Task: estimate the r2SCAN+rVV10 result for ferroelectric LiTaO3.
Answer: self-trapped hole level depth 2.22 eV, E_ST(h⁺) 0.78 eV and STH level depth on oxygen 2.22 eV

Q: What does r2SCAN meta-GGA give for Na2TeO3 (space group P21/c)?
A: The self-trapped hole level depth is 1.39 eV and the E_ST(h⁺) is 0.322 eV.

Task: estimate the r2SCAN meta-GGA result for HfWO5 (space group C2/c).
Answer: self-trapped hole level depth 2.16 eV and E_ST(h⁺) 0.84 eV

Task: estimate the r2SCAN+rVV10 result for TeSO5 (space group #2).
Answer: self-trapped hole level depth 2.69 eV and E_ST(h⁺) 1.07 eV

Q: What does r2SCAN meta-GGA give for SrHf(BO3)2 (space group #148)?
A: The self-trapped hole level depth is 2.31 eV and the E_ST(h⁺) is 0.89 eV.

Q: What does r2SCAN meta-GGA give for Be2PN3 (space group #36)?
A: The self-trapped hole level depth is 1.37 eV and the E_ST(h⁺) is 0.081 eV.

Q: What does r2SCAN meta-GGA give for TlCdHfF7 (space group #63)?
A: The self-trapped hole level depth is 3.69 eV and the E_ST(h⁺) is 1.743 eV.

Q: What does r2SCAN meta-GGA give for Ba2MgO3 (space group #15)?
A: The self-trapped hole level depth is 1.55 eV and the E_ST(h⁺) is 0.549 eV.

Q: What does r2SCAN meta-GGA give for Ra2Sc2O5 (space group #55)?
A: The self-trapped hole level depth is 1.30 eV and the E_ST(h⁺) is 0.47 eV.

Q: What does r2SCAN meta-GGA give for Mg2Zr3O8 (space group #12)?
A: The self-trapped hole level depth is 2.51 eV and the E_ST(h⁺) is 0.852 eV.

Q: What does r2SCAN meta-GGA give for Sr12Al14O33 (space group #82)?
A: The self-trapped hole level depth is 2.43 eV and the E_ST(h⁺) is 1.18 eV.

Q: What does r2SCAN meta-GGA give for Bi2(SO3)3 (space group P21/c)?
A: The self-trapped hole level depth is 2.70 eV and the E_ST(h⁺) is 1.17 eV.

Task: estimate the r2SCAN+rVV10 result for Rb2(N3)Br (space group #127).
Answer: self-trapped hole level depth 1.05 eV and E_ST(h⁺) 0.43 eV

Task: estimate the r2SCAN meta-GGA result for Ag2W2O7 (space group #2).
Answer: self-trapped hole level depth 0.57 eV and E_ST(h⁺) 0.213 eV

Q: What does r2SCAN meta-GGA give for BaPt(AsO4)2 (space group #12)?
A: The self-trapped hole level depth is 0.93 eV and the E_ST(h⁺) is 0.25 eV.

Task: estimate the r2SCAN meta-GGA result for Ca2Ni3O8 (space group #12).
Answer: self-trapped hole level depth 0.19 eV and E_ST(h⁺) 0.05 eV

Task: estimate the r2SCAN meta-GGA result for ScInF6 (space group #148).
Answer: self-trapped hole level depth 4.46 eV and E_ST(h⁺) 1.97 eV

Task: estimate the r2SCAN meta-GGA result for CuBC4N4 (space group #215).
Answer: self-trapped hole level depth 0.72 eV and E_ST(h⁺) 0.28 eV

Task: estimate the r2SCAN meta-GGA result for Ti2SnO6 (space group P-31m).
Answer: self-trapped hole level depth 1.51 eV, E_ST(h⁺) 0.49 eV and STH level depth on oxygen 1.51 eV

Task: estimate the r2SCAN meta-GGA result for Sr5Al6O14 (space group #36).
Answer: self-trapped hole level depth 2.37 eV, E_ST(h⁺) 1.08 eV and STH level depth on oxygen 2.37 eV

Q: What does r2SCAN+rVV10 give for P4S7 (space group #14)?
A: The self-trapped hole level depth is 0.60 eV and the E_ST(h⁺) is 0.077 eV.

Task: estimate the r2SCAN+rVV10 result for K6BaBr8 (space group Fm-3m).
Answer: self-trapped hole level depth 2.48 eV, E_ST(h⁺) 0.82 eV and self-trapped hole (STH) migration energy 0.303 eV

Q: What does r2SCAN meta-GGA give for Zr3SnO8 (space group #215)?
A: The self-trapped hole level depth is 1.83 eV and the E_ST(h⁺) is 0.70 eV.

Task: estimate the r2SCAN meta-GGA result for SmSnF7 (space group #14).
Answer: self-trapped hole level depth 4.50 eV, E_ST(h⁺) 1.99 eV and self-trapped hole (STH) migration energy 0.591 eV

Task: estimate the r2SCAN meta-GGA result for SrTe3O8 (space group #84).
Answer: self-trapped hole level depth 1.34 eV, E_ST(h⁺) 0.48 eV and STH level depth on oxygen 0.00 eV

Q: What does r2SCAN meta-GGA give for CaCu2O4 (space group #88)?
A: The self-trapped hole level depth is 0.26 eV and the E_ST(h⁺) is 0.026 eV.

Task: estimate the r2SCAN meta-GGA result for Mg3TeO6 (space group #148).
Answer: self-trapped hole level depth 2.18 eV, E_ST(h⁺) 0.80 eV and STH level depth on oxygen 2.18 eV

Task: estimate the r2SCAN meta-GGA result for BaSiO3 (space group #14).
Answer: self-trapped hole level depth 2.34 eV and E_ST(h⁺) 0.964 eV

Q: What does r2SCAN meta-GGA give for rock-salt CaO (space group Fm-3m)?
A: The self-trapped hole level depth is 1.09 eV and the E_ST(h⁺) is 0.178 eV.

Task: estimate the r2SCAN meta-GGA result for HgAsO3 (space group #162).
Answer: self-trapped hole level depth 0.99 eV, E_ST(h⁺) 0.29 eV and STH level depth on oxygen 0.00 eV

Task: estimate the r2SCAN meta-GGA result for Ca2La2O5 (space group Cmce).
Answer: self-trapped hole level depth 1.94 eV and E_ST(h⁺) 0.572 eV

Task: estimate the r2SCAN meta-GGA result for alpha-SrAl2O4.
Answer: self-trapped hole level depth 2.50 eV and E_ST(h⁺) 1.029 eV